Calculated properties

The (001) surface of NbMoSi [Pnma] (8.0 Å film) was studied in r2SCAN, where its work function equals 4.49 eV.

Within N12, an atomically thin sheet of ScSiTe₃ [P3̄1m, No. 162] (2L) is found to have an electron affinity of 4.49 eV.

Substitutional Pt on the Ag site (site 3 of 3) in Ag₃P₁₁ [Cm, No. 8] (1 out of 6) was studied in r2SCAN, where its lattice constant a equals 13.04 Å, its lattice constant b equals 7.514 Å, its lattice constant c equals 6.556 Å, its mean distance from the doped site to its 4 nearest neighbours equals 2.357 Å and its change in volume per atom equals -2.627 %.

HfPtCuIn [F4̄3m, No. 216] was studied in HSEsol+SOC, where its density of states within about 0.2 eV of the Fermi level equals 0.231 states/eV per atom and its mean Fermi velocity equals 4.800 10⁵ m/s.

Y₅RhAu₄ [P4/mmm, No. 123] was studied in r2SCAN, where its lattice constant a equals 3.554 Å and its lattice constant c equals 17.76 Å.

A thin film exposing the (001) face of Pd₂Au₅Ag₂ (thickness ≈ 8 Å, indices referred to the ordered cell, Zn substituted for the outermost Au) was studied in PBEsol, where its calculated band gap equals 0.00 eV.

A neutral Zr vacancy in ZrIrIn5 [P4/mmm] (28-atom cell) was studied in r²SCAN-L, where its density of states within about 0.4 eV of the Fermi level equals 0.362 states/eV per atom.

A neutral Pb self-interstitial in Pb₂HfTiO₆ [Cm, No. 8] (30-atom host supercell, chemical potentials taken from the elemental phases) was studied in PBEsol (remark: doubtful: the cell, or its vacuum, may be too small for this result), where its defect formation energy equals 6.24 eV.

Fe₃Co₆Ni₂Pd₄ [Cm, No. 8] was studied in EAM (force field), where its elastic Debye temperature equals 335.5 K.

LaCuO₃ [Ama2, No. 40] was studied in PBEsol+DMFT, where its calculated band gap equals 1.69 eV.

Substitutional O on the Cl site (site 4 of 4) in Li₃CuCl₄ [R3m, No. 160] (1 out of 16) was studied in r2SCAN, where its lattice constant a equals 3.788 Å, its lattice constant c equals 37.40 Å, its mean distance from the doped site to its 4 nearest neighbours equals 1.849 Å and its change in volume per atom equals -3.286 %.

ordered PdIn₀.₅Al₀.₅ [P4/mmm, No. 123] was studied in PET-OMat-S (machine-learned potential), where its bulk modulus equals 119 GPa.

Within PBEsol, substitutional Pt on the Sc site in wolframite-type ScTaO₄ (1 out of 4) is found to have a net spin moment of the cell of 0.969 μB and a largest spin moment on one atom of 0.473 μB.

Within PET-OMat-S (machine-learned potential), a neutral Ni monovacancy (site 2 of 5) in Fe₄CoNi₁₁ [C2/m, No. 12] (48-atom host supercell, chemical potentials taken from the elemental phases) is found to have a defect formation energy of 1.73 eV.

A thin film exposing the (101̄0) face of Cs₂LaAgI₆ (with a thickness of about 7 Å) was studied in HSE06, where its electron affinity equals 2.20 eV.

Within mBEEF, a neutral As self-interstitial in ScAs [P6₃/mmc, No. 194] (supercell of 32 atoms) is found to have a density of states within about 0.4 eV of the Fermi level of 0.206 states/eV per atom.